Calculated properties

formula & symmetry & system & method & cell volume per atom [Å³ per atom] \\
\hline
Hf2NbZn & P4/mmm & - & DFT-LDA & 17.8 \\
Zn$_{5}$GaAg & P4/mmm, No. 123 & - & HSE06 hybrid DFT & 17.0 \\
GaAu$_{2}$TiLa & I$\bar{4}$m2, No. 119 & - & r2SCAN+SOC & 21.2 \\
Sc$_{2}$GeTe & P6$_{3}$/mmc, No. 194 & +3.6% uniaxial strain along [11-20] & optPBE-vdW & 24.1 \\